Simulation summary

Compound & Space group & Case & Method & Remark & Result \\
\hline
ordered AlP₀.₂As₀.₈ & R3m & - & PBE & - & effective mass of electrons 0.33 mₑ \\
(100)-oriented PbBr₂ surface & P4₂/mnm & thickness t = 14.1 Å & HSE06@PBE & doubtful: the step to a band edge, which was taken from another method's bands, may not hold here & ionization potential 7.06 eV \\